Computed values

r2SCAN shifted to the HSE06 gap predicts that CaH4C4O6 [#20] has an energy at which direct absorption first reaches 1 per micrometre of 6.65 eV, a calculated blueshift of the absorption onset from the bandgap of 0.10 eV, an energy at which direct absorption first reaches 10 per micrometre of 6.78 eV, a direct absorption coefficient at 589 nm of 0.00 per μm and an ideal solar cell efficiency η (thickness L = 0.5 μm, direct absorption) of 0.0 %.

r²SCAN gives CaRhAl [Pnma] a rhodium 4d occupation number per atom of 8.8, a centre of gravity of the occupied Rh 4d states with respect to the Fermi energy of -2.36 eV, an aluminum 3p occupation number per atom of 2.2 and a centre of gravity of the occupied Al 3p states with respect to the Fermi energy of -2.82 eV.

r²SCAN gives La3O4Te [P4/mmm] an Im ε_inter at ħω = 0.5 eV of 13, an Im ε_inter at ħω = 0.75 eV of 4.6, an Im ε_inter at ħω = 1 eV of 2.8, an Im ε_inter at ħω = 1.25 eV of 1.7, an Im ε_inter at ħω = 1.5 eV of 0.98 and an Im ε_inter at ħω = 2 eV of 0.50.

r²SCAN predicts that AuY3 [#62] has an yttrium 4d occupation number per atom of 2.0, a centre of gravity of the occupied Y 4d states with respect to the Fermi energy of -1.29 eV, a gold 5d occupation number per atom of 9.5 and a centre of gravity of the occupied Au 5d states with respect to the Fermi energy of -5.25 eV.

r2SCAN+rVV10 gives C6H6CaCl2N2O [Pc] an O NQCC (absolute value) of 8.57 MHz and a position of the highest-frequency peak in the oxygen NQR spectrum of 2.44 MHz.

r²SCAN predicts that Rh3YH6 [#155] has a ΔH_f of -0.3 eV/atom.

r2SCAN+rVV10 gives Au2CaF12 [#5] a CBM effective mass of 6.30 m0.

r²SCAN gives Sr2Ni2Cu [Immm] a Drude plasma energy ħΩ_p of 3.46 eV, a Fermi-surface rms average of v_F of 4.92 ×10⁵ m/s, a ρ_0 × λ of 20.9 ×10⁻¹⁶ Ω m², a minimum plasma frequency of 2.77 eV, a largest principal plasma frequency of 3.82 eV and a best-axis ρλ of 17.3 ×10⁻¹⁶ Ω m².

r²SCAN gives Ti2Mo4Sn3C3 [C2/c] a titanium 3d density of states at the Fermi energy per eV per titanium atom of 0.74, a molybdenum 4d density of states at the Fermi energy per eV per molybdenum atom of 1.10, a tin 5s density of states at the Fermi energy per eV per tin atom of 0.035, a tin 5p density of states at the Fermi energy per eV per tin atom of 0.22 and a carbon 2p density of states at the Fermi energy per eV per carbon atom of 0.097.

r²SCAN predicts that IrScGe [#129] has a ΔH_f of -0.9 eV/atom.

r²SCAN predicts that PtRu4Zr5 [#123] has a shear modulus μ of 56.5 GPa, a Young's modulus E of 154 GPa, a Poisson's ratio ν of 0.36, a calculated density of 9.97 g cm⁻³, a B of 187 GPa and an elastic anisotropy (universal index) of 1.0.

r2SCAN+rVV10 predicts that FrYPo2 [P63/mmc] has an electron density-of-states effective mass of 1.2 m0, a CB effective density of states at room temperature of 3.3e+19 cm^-3, an energy separation to the next conduction band of 0.17 eV, an effective hole mass of 0.58 m0, a m_h* (DOS) of 2.3 m0 and a N_V (300 K) of 8.8e+19 cm^-3.

r2SCAN+rVV10 predicts that Tl3Br5Cl [C2/m] has a mean Bader basin volume V_Bader of Tl of 25.1 Å^3, a mean Bader basin volume V_Bader of Br of 37.1 Å^3 and a mean Bader basin volume V_Bader of Cl of 31.0 Å^3.

r²SCAN gives SnRh5Mg6 [#71] a Drude plasma energy ħΩ_p of 4.00 eV, a Fermi-surface rms average of v_F of 6.51 ×10⁵ m/s, a ρ_0 × λ of 21.4 ×10⁻¹⁶ Ω m², a minimum plasma frequency of 3.56 eV, a largest principal plasma frequency of 4.29 eV and a best-axis ρλ of 18.7 ×10⁻¹⁶ Ω m².

r2SCAN+U+rVV10 predicts that KNiBr3 [Pnma] has an electron density-of-states effective mass of 13 m0, a CB effective density of states at room temperature of 1.2e+21 cm^-3, an energy separation to the next conduction band of the same spin of 0.00 eV, an effective hole mass of 2.1 m0, a m_h* (DOS) of 4.2 m0 and a N_V (300 K) of 2.2e+20 cm^-3.

r2SCAN+rVV10 gives Ag2RbFrPo2 [#164] an EFG V_zz (Ag) of 14.7 ×10²¹ V/m², an Ag quadrupolar asymmetry parameter η_Q of 0.00, an EFG V_zz (Po) of -54.6 ×10²¹ V/m² and a Po quadrupolar asymmetry parameter η_Q of 0.00.

r2SCAN+rVV10 gives MgRb3Cs3Cl8 [#166] an average QTAIM charge of Cs of 0.86 e, an average QTAIM charge of Rb of 0.86 e, an average QTAIM charge of Mg of 1.75 e and an average QTAIM charge of Cl of -0.86 e.

r2SCAN+U gives Co2P2O7 [C2/c] a maximum sphere-projected spin moment of 2.58 Bohr magnetons, an average spin splitting in the highest 1 eV of occupied states of 0.041 eV, an average spin splitting within 1 eV above the conduction band minimum of 0.034 eV and a ΔE (lowest non-altermagnetic order minus lowest altermagnetic order) of 0.9 meV per magnetic atom.

r²SCAN predicts that Sc6As2Se3S [C2/m] has an average volume per atom of 20 A^3/atom.

r²SCAN predicts that CaNi2AsP [I4mm] has a calcium 3d density of states at the Fermi energy per eV per calcium atom of 0.24, a nickel 3d density of states at the Fermi energy per eV per nickel atom of 0.59, an arsenic 4s density of states at the Fermi energy per eV per arsenic atom of 0.033, an arsenic 4p density of states at the Fermi energy per eV per arsenic atom of 0.29 and a phosphorus 3p density of states at the Fermi energy per eV per phosphorus atom of 0.27.

r2SCAN+rVV10 gives Ba3SeS2 [#164] a valence-band separation E_v1 − E_v2 of 0.00 eV.

r²SCAN gives U2CrSrN5 [#71] an electron effective mass along the c axis of 1.6 m0, a m_e* along b of 3.5 m0 and an electron effective mass along a of 8.6 m0.

r²SCAN gives Al6Pt4Ca [#187] a C_abs/V of a small sphere in water (400–700 nm) of 24 μm²/μm³ and a C_abs/V of a small sphere in water (700–1350 nm) of 3.4 μm²/μm³.

r²SCAN predicts that Ag4MgSr2Ge3 [#115] has an EFG V_zz (Sr) of 2.65 ×10²¹ V/m², a Sr quadrupolar asymmetry parameter η_Q of 0.27, a Sr NQCC (absolute value) of 19.5 MHz, a position of the highest-frequency peak in the strontium NQR spectrum of 3.24 MHz, an EFG V_zz (Mg) of 0.59 ×10²¹ V/m² and a Mg quadrupolar asymmetry parameter η_Q of 0.00.